Calculations on MnAu5 (P-62m) (at 6 GPa) with HSE06 hybrid DFT yield a magnetic moment per atom of 0.8 μ_B/atom.

Calculations on Ti₃Cu₄ (No. 139) with AM05 (remark: doubtful: the run may have ended in a false, metastable or unconverged electronic or spin state) yield a magnetic moment per atom of 0.0 μ_B/atom.

With r2SCAN meta-GGA, we obtain for MgFeGa (I4mm) (remark: not the ground state) a magnetic moment per atom of 0.7 μ_B/atom.

With SCAN, we obtain for Ti3Ru (Fm-3m) a magnetic moment per atom of 0.7 μ_B/atom.

Calculations on NiIr₇ (No. 225) with PBEsol+SOC yield a magnetic moment per atom of 0.2 μ_B/atom.

With SCAN+rVV10, we obtain for CaFe₂Si₂ (No. 139) (uniaxially strained by +2% along [100]) a magnetic moment per atom of 0.8 μ_B/atom.

With DFT (PBEsol), we obtain for MnPd2Pb (Fm-3m) a magnetic moment per atom of 1.1 μ_B/atom.

Calculations on Mg₂Sc₂MoWO₈ (No. 12) (uniaxially strained by -0.75% along [010]) with r²SCAN+D3(BJ)-ATM (remark: not the ground state) yield a magnetic moment per atom of 0.0 μ_B/atom.